| Formula | Case | Functional | Result |
|---|---|---|---|
| WH2(O)Cl2 + SiH4 → WH3(O)Cl + SiH3Cl (gas-phase ligand exchange) | - | ωB97X-D3(BJ) | W-Cl distance (reacting bond in the first reactant) 2.27 Å; W-Cl Mayer bond order (reacting bond in the first reactant) 1.09; Hirshfeld charge on the W in the first reactant 0.60 e; Si-H distance (reacting bond in the second reactant) 1.48 Å; Si-H Mayer bond order (reacting bond in the second reactant) 0.96; Hirshfeld charge on the Si in the second reactant 0.29 e |
| pre-reaction complex of the gas-phase reaction WCl5 + Si(OSiH3)3 → WCl4 + SiCl(OSiH3)3 | triplet; second reactant: a molecular model of an E′ centre, which is a threefold Si with an unpaired electron; surface modeled: silica | ωB97X-D3(BJ) | W-Cl distance (bond that the reaction breaks) 2.33 Å; W-Cl Mayer bond order (bond that the reaction breaks) 0.98; Si-Cl distance (bond that the reaction forms) 3.36 Å; Si-Cl Mayer bond order (bond that the reaction forms) 0.04 |